DFT results

| Compound | System | Method | Remark | Shortest bond length of the F atom, to Ti [Å] | Bader effective charge of the F atom (negative = electrons gained) [e] |
|---|---|---|---|---|---|
| F on N's site in a stack of monoclinic HfO2(010) between TiN(001) electrodes with 3.7 more O per nm² | in the electrode's outer plane at interface 1, at a site bonded to 5 Ti, 9.4×10¹³ per cm² | r2SCAN | one site in one model | 2.25 | -0.87 |